First-principles data

We ran r²SCAN on Hf2AuC (R-3m, No. 166) and found that its principal EFG component V_zz at the Au site is -45.8 ×10²¹ V/m² and its electric field gradient asymmetry η at the gold nucleus is 0.00.
When Sr8PtAu2 (C2/m, No. 12) is calculated with r²SCAN, the principal EFG component V_zz at the Pt site is -7.24 ×10²¹ V/m², the electric field gradient asymmetry η at the platinum nucleus is 0.60, the principal EFG component V_zz at the Au site is -11.6 ×10²¹ V/m², the electric field gradient asymmetry η at the gold nucleus is 0.29, the size of the Au NMR quadrupolar coupling C_Q is 154 MHz and the highest zero-field quadrupole resonance frequency of the Au nuclei is 77.9 MHz.
We ran r²SCAN on tetragonal TiIr and found that its principal EFG component V_zz at the Ir site is 8.14 ×10²¹ V/m² and its electric field gradient asymmetry η at the iridium nucleus is 0.00.
When MgHfPt2 (Cmcm) is calculated with r²SCAN, the principal EFG component V_zz at the Hf site is -9.94 ×10²¹ V/m².
When Y3Pt2Ge4 (C2/m, No. 12) is calculated with r²SCAN, the principal EFG component V_zz at the Pt site is 26.8 ×10²¹ V/m² and the electric field gradient asymmetry η at the platinum nucleus is 0.21.
We ran r²SCAN on Cs3K2IrO6 (C2/m, No. 12) and found that its principal EFG component V_zz at the Ir site is -10.8 ×10²¹ V/m² and its electric field gradient asymmetry η at the iridium nucleus is 0.46.
We ran r²SCAN on Hf2IrAl3 (P63/mmc) and found that its principal EFG component V_zz at the Hf site is 0.86 ×10²¹ V/m², its electric field gradient asymmetry η at the hafnium nucleus is 0.00, its size of the Hf NMR quadrupolar coupling C_Q is 69.7 MHz, its highest zero-field quadrupole resonance frequency of the Hf nuclei is 14.9 MHz, its principal EFG component V_zz at the Ir site is 7.32 ×10²¹ V/m² and its electric field gradient asymmetry η at the iridium nucleus is 0.00.
We ran r²SCAN on RhAuBi2 (P-3m1, No. 164) and found that its principal EFG component V_zz at the Rh site is -0.79 ×10²¹ V/m², its principal EFG component V_zz at the Au site is -22.3 ×10²¹ V/m², its electric field gradient asymmetry η at the gold nucleus is 0.00, its size of the Au NMR quadrupolar coupling C_Q is 294 MHz and its highest zero-field quadrupole resonance frequency of the Au nuclei is 147 MHz.
When EuIr2Ge2 (I4/mmm, No. 139) is calculated with r²SCAN, the principal EFG component V_zz at the Ir site is 0.91 ×10²¹ V/m² and the electric field gradient asymmetry η at the iridium nucleus is 0.00.
We ran r²SCAN on Mn2AuC (P63/mmc, No. 194) and found that its principal EFG component V_zz at the Au site is -16.2 ×10²¹ V/m² and its electric field gradient asymmetry η at the gold nucleus is 0.00.
When Sr2Pt3AuGa4 (P-4m2, No. 115) is calculated with r²SCAN, the principal EFG component V_zz at the Au site is 19.9 ×10²¹ V/m² and the electric field gradient asymmetry η at the gold nucleus is 0.00.
When LiBaAuSe2 (Cmme, No. 67) is calculated with r2SCAN+rVV10, the principal EFG component V_zz at the Au site is -42.4 ×10²¹ V/m², the electric field gradient asymmetry η at the gold nucleus is 0.75, the size of the Au NMR quadrupolar coupling C_Q is 561 MHz and the highest zero-field quadrupole resonance frequency of the Au nuclei is 306 MHz.
We ran r²SCAN on Ti4AuC3 (P63/mmc) and found that its principal EFG component V_zz at the Au site is -35.7 ×10²¹ V/m², its electric field gradient asymmetry η at the gold nucleus is 0.00, its size of the Au NMR quadrupolar coupling C_Q is 472 MHz and its highest zero-field quadrupole resonance frequency of the Au nuclei is 236 MHz.
When Y5PtAu2 (Pbam) is calculated with r²SCAN, the principal EFG component V_zz at the Pt site is 37.8 ×10²¹ V/m², the electric field gradient asymmetry η at the platinum nucleus is 0.38, the principal EFG component V_zz at the Au site is -28.9 ×10²¹ V/m², the electric field gradient asymmetry η at the gold nucleus is 0.83, the size of the Au NMR quadrupolar coupling C_Q is 383 MHz and the highest zero-field quadrupole resonance frequency of the Au nuclei is 212 MHz.
We ran r²SCAN on Mg3ZrIr4 (P4/mmm) and found that its principal EFG component V_zz at the Ir site is -4.83 ×10²¹ V/m², its electric field gradient asymmetry η at the iridium nucleus is 0.86, its size of the Ir NMR quadrupolar coupling C_Q is 95.3 MHz and its highest zero-field quadrupole resonance frequency of the Ir nuclei is 53.3 MHz.
We ran r²SCAN on HfZr2Pt2 (P4/mbm) and found that its principal EFG component V_zz at the Hf site is 16.6 ×10²¹ V/m², its size of the Hf NMR quadrupolar coupling C_Q is 1353 MHz and its highest zero-field quadrupole resonance frequency of the Hf nuclei is 290 MHz.